Simulation summary

Boltzmann equation in the hybrid HSE06+D3 run on ScAsO3 (R-3), temperature: 300 finished: HSE06-BTE ⟨κ_l⟩ at 300 K = 15.70 W/m-K, HSE06-BTE average phonon linewidth normalized by frequency at 300 K = 1.60 %, fractional contribution of the wave-like channel to κ_ph at T = 300 K (BTE, HSE06 force constants) = 1.60 %
AMSET (on r2SCAN's bands) run on Bi12GeO20 (I-4), wavelength: 248, thickness: 2000, diameter: 50, bias: 3, gap: HSE06, bands: semilocal, permittivity: 40 (remark: with an input set by hand; without piezoelectric scattering) finished: μ_n (photodiode) = 2.2 cm² V⁻¹ s⁻¹, photodiode hole mobility μ_h = 1.3 cm² V⁻¹ s⁻¹
r²SCAN run on Sc4GeS3 (I4/mmm) finished: calculated density = 3.90 g/cm³, ΔE vs. competing phases = -6 meV per atom, electronic density of states at the Fermi level N(E_F) = 0.37 per eV per atom
r2SCAN+rVV10 run on arsenopyrite-type RuAsS finished: mean atomic volume = 16.1 Å3/atom
r²SCAN run on La6Mg23Si (Fm-3m), (111) surface finished: surface energy per unit area = 0.87 J m-2
HSE06 run on CuHg2InS4 (I-42m) finished: net spin moment = 0.00 Bohr magnetons per atom
r2SCAN+U run on triclinic Na₆Mg₃CrSi₂O₁₂ (#1) finished: formation energy from the elements = -2.57 eV/atom
r2SCAN+rVV10 run on Sc3SbTe2 (Immm) finished: calculated density = 5.62 g/cm³, ΔE vs. competing phases = 42 meV per atom, cohesive energy = 4.68 eV/atom, electronic density of states at the Fermi level N(E_F) = 0.62 per eV per atom
r²SCAN run on trigonal ordered Ge₀.₇₅Si₀.₂₅O₂ (#154), (12-31) face (remark: may be polar) finished: surface energy per unit area = 1.57 J m-2
r²SCAN run on monoclinic barium disulfide (#15) finished: net spin moment = 0.00 Bohr magnetons per atom
r²SCAN run on orthorhombic NaCa₃Bi₂N₄ (#47) finished: mean atomic volume = 23.9 Å3/atom
HSE06 run on orthorhombic BeSiP₂ (#33) finished: calculated energy band gap = 1.88 eV
HSEsol run on monoclinic NaYSnS₄ (#13) finished: calculated energy band gap = 2.53 eV
r²SCAN run on rhombohedral LiIn₄Se₅ (#166) finished: calculated density = 5.82 g/cm³, ΔE vs. competing phases = 102 meV per atom, cohesive energy = 3.11 eV/atom, electronic density of states at the Fermi level N(E_F) = 0.04 per eV per atom
r2SCAN+rVV10 run on Be3TeS2 (Cmc21), (010) surface finished: surface energy per unit area = 0.63 J m-2
phonons alone in r2SCAN, at 300 K run on cubic NiCuGaAl (#216), spin-orbit: if heavy finished: phonon contribution to the electrical resistivity at 300 K at the r2SCAN level, with any spin-orbit coupling (SOC) correction included = 6.82 μΩ·cm, r2SCAN electron mean free path at 300 K, including any spin-orbit correction = 16.8 nm
linear response in r2SCAN run on rhombohedral Na₂Pt₃P (#166) finished: λ = 0.43
r2SCAN+rVV10 run on triclinic Rb₈Ge₄Sb₄O₃S₁₃I₄ (#1) finished: mean atomic volume = 30.1 Å3/atom
r²SCAN run on tetragonal La₂Ti₂O₅S₂ (#139) finished: formation energy from the elements = -3.19 eV/atom
r²SCAN run on hexagonal Ti₂Nb₃W₅Si₈N₂₂ (#187) finished: ΔE vs. competing phases = 28 meV per atom, cohesive energy = 6.45 eV/atom, electronic density of states at the Fermi level N(E_F) = 0.13 per eV per atom
r²SCAN run on rhombohedral Sc₂BS (#166) finished: mean atomic volume = 16.4 Å3/atom
r²SCAN run on tetragonal germanium phosphide (#107) finished: v_F (rms) = 15.11 10⁵ m/s, plasma frequency for light polarized along a = 9.81 eV, plasma frequency along the b axis = 9.81 eV, c-axis plasma frequency = 3.11 eV
a learned potential, harmonic, on a structure that the potential relaxed and DFT didn't run on rhombohedral Rb₃TaSeS₃ (#160) finished: wavenumber of the lowest-lying q = 0 optical phonon computed with an ML potential (negative for an unstable mode) = 43 cm⁻¹, ω_max(Γ) (MLIP, no LO-TO splitting) = 428 cm⁻¹, MLIP-predicted frequency of the softest cell-doubling mode (negative for an unstable mode) = -24 cm⁻¹, wavenumber of the largest imaginary mode from a machine-learned force field (written as negative, 0 if absent) = -24 cm⁻¹, MLIP maximum phonon frequency = 437 cm⁻¹
r2SCAN+rVV10 run on rhombohedral Th₂CBr₂ (#166) finished: second-largest principal plasma energy ħω_p as a fraction of the largest = 1, solar-weighted absorptance of a planar surface = 60 %, daylight transmittance at a film thickness of 10 nm = 58 %, −ε_1/ε_2 at 633 nm = 0.00, reflectance at 633 nm = 33 %, reflectance contrast between polarisations at 633 nm = 4 points
r²SCAN run on zavaritskite (bismuth oxyfluoride) finished: calculated density = 9.30 g/cm³, ΔE vs. competing phases = -24 meV per atom, cohesive energy = 3.92 eV/atom [experiment: density 9.21 g/cm³ (zavaritskite, from X-ray cell)]
HSE06 run on rhombohedral CoCrO₃ (#161) finished: calculated smallest direct gap = 2.93 eV
HSEsol, of the electrons alone, at long wavelengths run on triclinic Tl₂Hg₄AlBr₃Cl₆ (#1) finished: birefringence = 0.302, n = 1.913
r2SCAN+U run on Ca2WO5 (P21) finished: net spin moment = 0.00 Bohr magnetons per atom
r²SCAN run on hexagonal Co₃SnGe₂ (#191) finished: bulk modulus B_0 = 168 GPa
r2SCAN+D4 run on zinc-blende mercury selenide finished: calculated density = 7.95 g/cm³, ΔE vs. competing phases = 13 meV per atom, electronic density of states at the Fermi level N(E_F) = 0.01 per eV per atom [experiment: density 8.2 g/cm³ (tiemannite)]
r²SCAN run on rhombohedral InGeSe (#166) finished: bulk modulus B_0 = 24 GPa
r2SCAN+rVV10 run on triclinic CdGa₃SnP₅ (#1), (112) face finished: surface energy per unit area = 1.08 J m-2